Q: What does PBE give for Mg3Co3Al7 [P63/mmc, no. 194]?
A: The volume is 15.5 Å³ per atom.

Task: estimate the PBEsol result for Ag3CuPd2Sn2 [Amm2, no. 38] (in the Ag3CuNi2Sn2 lattice) (remark: doubtful).
Answer: density of states within about 0.2 eV of the Fermi level 0.324 states/eV per atom

Q: What does LAK give for Ga2Al4NP5 [P3m1] (remark: doubtful: it includes the strain energy of another functional's geometry)?
A: The formation energy is -0.60 eV per atom.

Q: What does PBE give for CuCoPtNi [Pmmm, no. 47]?
A: The density of states within about 0.2 eV of the Fermi level is 1.263 states/eV per atom, the spin polarisation near the Fermi level is -64.50 % and the largest spin moment on one atom is 1.862 μB.

Q: What does r2SCAN give for TiSn3S4Se4 [C2/m] (+1.2% uniaxial strain along [001])?
A: The calculated smallest direct gap is 0.528 eV.

Task: estimate the PBE result for ErPrMn4Co13 [Cm, no. 8].
Answer: lattice constant a 9.537 Å, lattice constant b 8.436 Å, lattice constant c 6.308 Å and β of the conventional cell 100.1 °

Q: What does PBE+U give for NaAgCoO2 [C2/m, no. 12]?
A: The volume is 14.2 Å³ per atom.

Q: What does PET-OMat-S (machine-learned potential) give for Dy2IrNi [Fm-3m]?
A: The volume is 19.7 Å³ per atom.

Task: estimate the MACE-MPA-0 (machine-learned potential) result for PbGeSSe [Pmc21, no. 26].
Answer: elastic Debye temperature 165.2 K

Q: What does PBE give for magnesium metagermanate [C2/m, no. 12] (biaxially strained by +1.5% in the (001) plane) (remark: doubtful)?
A: The hole mass (harmonic mean over directions) is 5.875 m_e.

Q: What does PBEsol give for Cd5SeTe4 [R3m, no. 160] (biaxially strained by +0.8% in the (0001) plane)?
A: The strain normal to the (0001) plane is -0.672 %.

Q: What does PBE give for W2ZnAl [P4/mmm, no. 123]?
A: The density of states within about 0.2 eV of the Fermi level is 0.654 states/eV per atom and the mean Fermi velocity is 5.403 10⁵ m/s.